Calculated properties

r2SCAN0 predicts that TiNiPb [F-43m] (on the lattice of TiPtPb) has a calculated E$_{g}$ of 1.07 eV.
MS-B86bl predicts that As$_{2}$S$_{3}$ [P$\bar{1}$, triclinic] (uniaxial strain ∥ [010]: +1.5%) has a calculated E$_{g}$ of 2.32 eV. In experiments on unstrained As2S3 (amorphous), the optical gap is 2.41 eV (295 K, Tauc plot).
DFT (PBEsol) gives intermetallic CaInSn [P6$_{3}$/mmc, hexagonal] a calculated E$_{g}$ of 0.00 eV.
HSE06 hybrid DFT predicts that rubidium iron fluoride (RbFeF$_{6}$) [R$\bar{3}$, rhombohedral] (in the unit cell of KFeF$_{6}$) has a calculated E$_{g}$ of 3.77 eV.
DFT (PBEsol) predicts that MoCr2AlC2 [P63/mmc] has a calculated E$_{g}$ of 0.00 eV.
TASK gives intermetallic Fe$_{2}$Al$_{3}$ [P$\bar{3}$m1, trigonal] (remark: not the ground state) a calculated E$_{g}$ of 0.00 eV.
HSE06 hybrid DFT predicts that francium potassium bromide (Fr$_{3}$KBr$_{4}$) [Cmmm, orthorhombic] (uniaxial strain ∥ [010]: -3%) has a calculated E$_{g}$ of 4.87 eV.
HSE06 hybrid DFT predicts that CdZn$_{4}$Se$_{4}$Te [R3m, rhombohedral] has a calculated E$_{g}$ of 0.68 eV.
DSH predicts that ordered Hg$_{0.2}$Cd$_{0.8}$S [I$\bar{4}$, tetragonal] has a calculated E$_{g}$ of 1.94 eV.
r2SCAN meta-GGA predicts that titanium boride (TiB) [Pnma, orthorhombic] (biaxial ε$_{∥}$ = +1.2%, (010) plane) has a calculated E$_{g}$ of 0.00 eV. In the lab, unstrained TiB (Pnma) shows a band gap of 0 eV (a metal, no gap).
rev-vdW-DF2 predicts that SiC [Imm2, orthorhombic] has a calculated E$_{g}$ of 0.00 eV. Experimentally, SiC (6H) has a band gap of 3.03 eV (indirect; same value listed for 0 K and room temperature).
HSE06 hybrid DFT gives Ni6Ag2Sn4BiSb [P1] a calculated E$_{g}$ of 0.00 eV.